[r2SCAN] XA-type Fe2NiAl: states at the Fermi level per eV per atom of its element (Fe 3d) = 0.31, states at the Fermi level per eV per atom of its element (Ni 3d) = 0.23, states at the Fermi level per eV per atom of its element (Al 3p) = 0.21